| Compound | System | Theory | Remark | Result |
|---|---|---|---|---|
| elementary step *SiN → *N + *Si on the Si-terminated tetragonal MoSi2(112) surface | - | rev-vdW-DF2 | this method missed its lab check; the surface itself rearranges; the saddle has no imaginary mode on a rigid slab | activation barrier from the adsorbed reactant 0.56 eV |
| amorphous InGaZnO4 with a low mass density of 4.75 g cm⁻³ | O atom (bonded to 1 In and 2 Ga; 2.17 Å from the defect) at interstitial H (charge -1; as a hydroxyl; nearest metals In at 2.7 Å, In at 2.8 Å, In at 2.8 Å, Ga at 2.8 Å and Ga at 2.9 Å) | r2SCAN meta-GGA | not checked against measurements; a learned potential made the glass; it may ionize in a larger cell; metals trap two of the electrons, and in HSE06 such forms are almost never as stable as charge +1; includes a lasting rearrangement of the glass; without the cell's charged background, about 0.2 eV higher per unit of positive charge; with the core hole its sign may differ | initial-state O 1s binding-energy shift (relative to its element's mean in the defect-free film) 0.43 eV; initial-state O 1s binding-energy shift (relative to the same atom without the defect) -0.03 eV |
| amorphous In-Ga-Zn oxide (In:Ga:Zn = 2:2:1) | O atom (bonded to 3 In and 1 Ga at 1.88 to 2.61 Å), defect-free, quenched sample 1 | LAK on r2SCAN geometries | such values missed their lab check; a learned potential made the glass | quadrupole coupling C_Q of ¹⁷O -3.40 MHz |
| single Ir atom adsorbed on W(100) | - | r2SCAN+rVV10 | the slab's magnetism may be an artefact | energy change on exchange with a surface atom 0.523 eV |
| gas-phase oxidative addition Ir(C2H4)Cp + H2O → IrH(C2H4)Cp(OH) | - | ωB97M-V//ωB97X-D3(BJ) | this method missed its lab check on transition metals' reaction enthalpies | reaction enthalpy at 298 K -82.5 kJ/mol; Gibbs energy of reaction at 100 °C and 1 bar -24.7 kJ/mol; Gibbs energy of reaction at 200 °C and 1 bar -9.4 kJ/mol; Gibbs energy of reaction at 300 °C and 1 bar 5.8 kJ/mol; Gibbs energy of reaction at 400 °C and 1 bar 20.8 kJ/mol |
| gaseous MoEtCl4⁻ | triplet, anion of: tetrachloro(ethyl)molybdenum | ωB97X-D3(BJ) | - | zero-point energy 1.909 eV |
| single gas-phase pair of neutral O and Au atoms | lowest-lying state found, central collision (b = 0), energy in the centre-of-mass frame | scalar-relativistic CCSD(T) | not checked against measurements | distance of closest approach (at 1 eV) 1.509 Å; distance of closest approach (at 3 eV) 1.439 Å; distance of closest approach (at 10 eV) 1.304 Å; distance of closest approach (at 30 eV) 1.131 Å; distance of closest approach (at 100 eV) 0.905 Å; distance of closest approach (at 300 eV) 0.698 Å |
| reduction half-cell [Ge(OH)3(H2O)2]⁺ + 2 e⁻ ⇌ [Ge(OH)3]⁻ + 2 H2O (aqueous) | - | r2SCAN-D4/SMD//B3LYP-D4 with no outer waters and a literature proton hydration energy | the same calculation in ωB97M-V/SMD missed its lab check; the method's mean absolute error on like measurements is 0.26 V | standard reduction potential vs SHE -0.29 V |